Computed values

Al2 Co1 Cu1 Ir2 Zr2 (P-4m2, #115) was studied in r2SCAN with spin–orbit coupling, where its orbital moment μL of Co for spins parallel to the c axis equals 0.037 Bohr magnetons and its Co orbital magnetic moment (spin quantization axis along [110]) equals 0.038 Bohr magnetons.
BaMo(PO4)2 (P-3) was studied in r2SCAN with spin–orbit coupling, where its orbital moment μL of Mo for spins parallel to the c axis equals -0.053 Bohr magnetons and its m_orb(Mo) for M ∥ a equals -0.100 Bohr magnetons.
Within r2SCAN with spin–orbit coupling, F1 Fe1 Mo1 O4 (P4/nmm, #129) is found to have an orbital moment μL of Fe for spins parallel to the c axis of 0.012 Bohr magnetons and a Fe orbital magnetic moment (spin quantization axis along [110]) of 0.012 Bohr magnetons.
Within r2SCAN with spin–orbit coupling, Ba1 Mn2 N1 P1 (Cmcm, #63) is found to have an orbital magnetic moment of manganese with spins along the b axis of 0.002 Bohr magnetons and a m_orb(Mn) for M ∥ a of 0.005 Bohr magnetons.
Al2 Cu1 Fe1 Ir2 Ti2 (P-4m2, #115) was studied in r2SCAN with spin–orbit coupling, where its orbital moment μL of Fe for spins parallel to the c axis equals 0.047 Bohr magnetons and its m_orb(Fe) for M ∥ a equals 0.041 Bohr magnetons.
Mn1 Na2 Te2 (Ibam, #72) was studied in r2SCAN with spin–orbit coupling, where its m_orb(Mn) for M ∥ [−0.12 1 0] equals 0.039 Bohr magnetons and its m_orb(Mn) for M ∥ [1 0.04 0] equals 0.036 Bohr magnetons.
As2 Cr1 Cu1 Sr1 (I-4m2, #119) was studied in r2SCAN with spin–orbit coupling, where its orbital moment μL of Cr for spins parallel to the c axis equals -0.017 Bohr magnetons, its orbital moment μL of As for spins parallel to the c axis equals 0.002 Bohr magnetons, its m_orb(Cr) for M ∥ a equals -0.014 Bohr magnetons and its m_orb(As) for M ∥ a equals 0.004 Bohr magnetons.
Within r2SCAN with spin–orbit coupling, KFeS2 (C2/c) is found to have an orbital magnetic moment of iron with spins along the b axis of 0.032 Bohr magnetons and a m_orb(Fe) for M ∥ [1 0 0.35] of 0.032 Bohr magnetons.
Ag2 Cl4 Mn1 (I-42m, #121) was studied in r2SCAN with spin–orbit coupling, where its m_orb(Mn) for M ∥ a equals 0.004 Bohr magnetons and its Mn orbital magnetic moment (spin quantization axis along [043]) equals 0.004 Bohr magnetons.
TlVAsI6 (P312) was studied in r2SCAN with spin–orbit coupling, where its orbital moment μL of V for spins parallel to the c axis equals 0.015 Bohr magnetons and its orbital moment μL of I for spins parallel to the c axis equals 0.004 Bohr magnetons.
Co1 Cu2 Sc8 (C2/m, #12) was studied in r2SCAN with spin–orbit coupling, where its m_orb(Co) for M ∥ [0.13 0 1] equals 0.044 Bohr magnetons.
Co1 Mn1 Ta1 (Imma, #74) was studied in r2SCAN with spin–orbit coupling, where its orbital magnetic moment of manganese with spins along the b axis equals 0.005 Bohr magnetons, its orbital moment μL of Ta for spins parallel to the c axis equals -0.038 Bohr magnetons, its orbital moment μL of Mn for spins parallel to the c axis equals 0.004 Bohr magnetons and its orbital moment μL of Co for spins parallel to the c axis equals 0.100 Bohr magnetons.
Within r2SCAN with spin–orbit coupling, Fe1 Rh2 W1 (P4/mmm, #123) is found to have an orbital moment μL of W for spins parallel to the c axis of -0.031 Bohr magnetons, a m_orb(W) for M ∥ a of -0.019 Bohr magnetons and a m_orb(Fe) for M ∥ a of 0.062 Bohr magnetons.
Cr1 Zn5 (Cmmm, #65) was studied in r2SCAN with spin–orbit coupling, where its orbital moment μL of Cr for spins parallel to the c axis equals -0.020 Bohr magnetons and its m_orb(Cr) for M ∥ [−0.17 1 0] equals -0.020 Bohr magnetons.
Al1 Pt9 V2 (P4/mmm, #123) was studied in r2SCAN with spin–orbit coupling, where its m_orb(V) for M ∥ a equals 0.034 Bohr magnetons.
Fe3 Ti2 V1 (P4/mmm, #123) was studied in r2SCAN with spin–orbit coupling, where its orbital moment μL of Ti for spins parallel to the c axis equals -0.022 Bohr magnetons and its m_orb(Ti) for M ∥ a equals -0.022 Bohr magnetons.